Calculated properties

According to AM05, Na2AuNbO4 in P-6m2 has a calculated band-gap energy of 0.00 eV.